DFT results

YPdSi (Pmmn), r2SCAN structure, axes a < c < b / PBEsol + Boltzmann transport with a constant mean free path (remark: the same calculation in r2SCAN missed its lab check; so anisotropic that a polycrystal's value can lie far from the mean) / single-band carrier concentration at 295 K from the absolute value of the mean R_H 1.53 ×10²² cm⁻³ / μ_H/λ at 295 K (mean free path λ in nm) 1.62 cm²/(V s)
oxidation of the Ge–H bond in the germanium cluster model GeH(GeH₃)₂-H by HO₂⁻ in water, 2 additional explicit water molecules, 1 M etchant, single-step oxidation / LC-ωPBE-D3(BJ)/SMD//B3LYP-D4 (remark: this method missed its lab check; B3LYP-D4 and ωB97M-V disagree, so the saddle may be misplaced; ωB97M-V's barriers for Ge and SiGe are far above those from measured etch rates) / activation free energy at 25 °C (largest rise from the reactants or any earlier minimum) 165.1 kJ mol⁻¹ / common logarithm of the transition-state theory (TST) rate per bond per second in 1 molar etchant at 25 °C -16.1
aluminum nitride (AlN) (P6₃mc), tin on a nitrogen site at an I2-type (0001) stacking fault, charge state -1 / HSE06 on r2SCAN geometries (remark: not checked against measurements) / dopant segregation energy at the site closest to the fault plane, taken from the side of the polar fault with the lower dopant energy, negative values meaning segregation is favored -0.166 eV / dopant segregation energy at the most favorable site near the fault, taken from the side of the polar fault with the lower dopant energy, negative values meaning segregation is favored -0.176 eV
Mo_5 cluster on a 1T-HfS₂ monolayer, unreacted on the surface / r2SCAN+rVV10 (remark: this method missed its lab check; rests on an intact structure that is metastable against reacting with the surface; the flat form isn't level) / energy of the heaped or upright form less the flat-lying form -0.07 eV
dissociative electron attachment to gas-phase OsO producing Os⁻ and O / CCSD(T)//ωB97X-D3(BJ) (remark: not checked against measurements; some of this molecule's thresholds have a large triples correction; a ground state's spin is unsure; lacks the spin-orbit correction) / thermochemical reaction threshold ΔE(0 K) 4.11 eV
Si, nitrogen–sulfur defect pair (Nᵢ–S_Si), spin magnetic moments of 0 and 1 μB in charge states +1 and 0, respectively / HISS (remark: depends on the cell's size; such barriers missed their lab check, and real ones can be far lower) / Marcus barrier for conduction-band electron capture by the +1 charge state 0.00 eV
the aqueous cleavage of the Ge-O bond of GeF3-OSiH3 (a cluster model of SiGe's oxide) by HF, 3 further explicit waters, etchant at 1 mol/L, associative path / ωB97M-V/C-PCM//B3LYP-D4 (remark: this method missed its lab check) / activation free energy at 25 °C (largest rise from the reactants or any earlier minimum) 47.2 kJ mol⁻¹ / common logarithm of the transition-state theory (TST) rate per bond per second in 1 molar etchant at 25 °C 4.5
α-cristobalite SiO2(101) with 4.9 single silanols per nm², ordered monolayer of the silanetriol C11H27NO3Si (O-H* + R-Si(OH)3 → O-Si(OH)2R* + H2O, R = 11-aminoundecyl), 2.45 molecules per nm², 1 per cell / optB88-vdW on rev-vdW-DF2 geometries (remark: not checked against measurements; the silanes aren't cross-linked) / monolayer formation energy per molecule from the uncoated substrate and the vapor (negative values favorable) -2.13 eV
P_S–V_S complex with both defects in the same S plane of free-standing monolayer 2H-WS₂ / r2SCAN+rVV10 / most stable charge state for E_F at midgap -1 e
Cl-covered Si(110), neutral Ge atom on Si's site, slab model with a 1.25 nm² lateral cell / ωB97M-V//r2SCAN+rVV10 (remark: r2SCAN+rVV10 missed its lab check; includes the strain of a crowded layer) / segregation energy from the sixth atomic layer to the top atomic layer, negative if favourable 0.37 eV / E(layer 2) − E(layer 6) -0.03 eV / energy change on moving the atom from the sixth layer to the third layer 0.00 eV / segregation energy from layer 6 to layer 4, negative if favorable 0.00 eV
a free-standing (210) film of 5 cation layers cut from antipolar orthorhombic (Pbca) HfO2, indexed on a 10.0 × 5.2 × 5.0 Å cell, bare / r2SCAN+rVV10 (remark: not checked against measurements) / in-plane cation–anion polar displacement magnitude δ_∥ at the film center 0.020 angstrom / magnitude of the relative cation–anion displacement along the surface normal in the middle of the slab 0.006 angstrom
isolated neutral Zn–Hf diatomic system, state: lowest found, energy reference: free atoms / scalar-relativistic PBE0 (remark: not checked against measurements) / interatomic potential at 0.8 Å 423.8 eV / interatomic potential at 0.9 Å 252.7 eV
monoclinic ZrO2 (P21/c), Mg on Zr's site next to interstitial H, in its lowest form at each charge / r2SCAN (remark: the pair may not be bound; not checked against measurements) / defect relaxation volume in charge state -3 at E_F = E_VBM 8.5 Å^3 / ΔV_rel (q = -3, E_F = E_C) 8.2 Å^3 / linear strain dependence of the formation energy under in-plane biaxial tension on (001), defect charge -3, Fermi level pinned at the valence band edge -139 meV/% / strain derivative of the defect formation energy under uniaxial tension along [100], charge state -3, Fermi level at the VBM -180 meV/%
gaseous ZnCl(hfac), name: chloro(hexafluoroacetylacetonato)zinc / ωB97M-V//ωB97X-D3(BJ) / E(cation//cation) − E(cation//neutral) -0.46 eV / E(anion//anion) − E(anion//neutral) -0.46 eV
fluorinated rutile TiO₂(110) surface with 5.2 terminal and 5.2 bridging F atoms per nm², etch step *TiF + *O + HF(g) + HF(g) → *TiF-F + *O-H + HF(g) (HF splitting its H-F bond over TiF and O, with a second HF as the proton's relay), periodic surface cell, 1.15 nm² in area / RPBE//r2SCAN+rVV10 (remark: not checked against measurements; other bonds change too; sensitive to the slab's thickness; the surface is metastable, as it has a lower form) / E_rxn at the best site found, isolated reactants to isolated products 0.00 eV
iPrOH adsorbed on bare α-MoO3(010), molecular adsorption, coverage 0.77 nm⁻² / rev-vdW-DF2//r2SCAN+rVV10 / adsorption energy, negative when adsorption is favourable -0.36 eV
the gas-phase reaction Cu(nacnac)(OH2) → Cu(nacnac) + H2O, nacnac: N,N'-dimethyl-2,4-pentanediiminato / CCSD(T)//PBE0-D3(BJ) / bond dissociation energy at 298 K (as an enthalpy) 25.7 kJ mol⁻¹
silicon-rich hydrogenated amorphous silicon nitride (SiN:H) with 13% H (modelled as Si52N56H16), reaction Si-N + H2 → Si-H + H-N of one molecule with one Si-N bond, at one 1.79 Å bond picked as typical, with the attacked Si bonded to 1 H, 2 N and 1 Si, and the leaving N to 3 Si at angles of 108° and 115° to the bond, with the molecule beside it, before it reacts / r2SCAN+rVV10 (remark: the glass is a bond-switching model) / Si–N distance (attacked atom to leaving atom) 1.79 angstrom / distance from the molecule-derived attacking H to the attacked Si site 3.56 angstrom / distance of the transferred hydrogen from the incoming molecule's attacking hydrogen 0.74 angstrom / leaving N–transferred H separation 4.30 angstrom
the gas-phase dissociative ionization e⁻ + TeCl(SMe) → TeCl⁺ + SMe + 2 e⁻ / r2SCAN-D4//ωB97X-D3(BJ) (remark: not checked against measurements) / thermochemical reaction threshold ΔE(0 K) 10.99 eV
gaseous HfH(iPr)3, name: hydridotriisopropylhafnium / ωB97X-D3(BJ) / θ_max(C–Hf–H) 116 deg
(100)-cut slab of θ-Al₂O₃ (C2/m) with 6 cationic layers and vacuum on both sides, indices based on a 11.8 × 2.9 × 5.6 Å unit cell, 2×1 supercell, coverage of 2 HF per 33 Å² on each side / one-shot HSE06 on r2SCAN+rVV10 orbitals and geometries (remark: not checked against measurements; sensitive to the arrangement of H) / IP − IP_bare (each from the bulk valence band edge and averaged over both faces) 0.06 eV
InGaZnO4 (P2/m), Cr on Ga's site, Ga and Zn ordered in rows, charge +1, spin 1, about Cs symmetry, nucleus: In with 6 O at 2.16 to 2.27 Å, 3.61 Å from the atom with the most spin / HSE06 (remark: the isotropic part lacks core polarization) / principal ¹¹⁵In hyperfine coupling constant of smallest magnitude 12.8 MHz / A(¹¹⁵In) principal value (second largest in magnitude) 13.0 MHz / largest-magnitude principal value of the ¹¹⁵In hyperfine tensor 16.7 MHz
antipolar orthorhombic Pbca Hf₀.₇₅Zr₀.₂₅O₂, zero stress, one Hf₂₄Zr₈O₆₄ special quasirandom structure (SQS) / r2SCAN+rVV10 / mean Bader charge on Hf atoms 2.73 e / mean Bader charge on Zr atoms 2.69 e / mean Bader charge on O atoms -1.36 e
molybdenum silicide (MoSi₂) (I4/mmm), free-standing [110] NW (diameter 0.47 nm), 6-atom Mo₂Si₄ repeat unit / r2SCAN (remark: not checked against measurements; partly reconstructed from the ideal cut; magnetic here, unlike the bulk, perhaps spuriously) / formation energy per atom relative to the parent bulk crystal at 0 K 1.527 eV/atom / excess energy per unit nominal surface area at 0 K 2.17 J/m²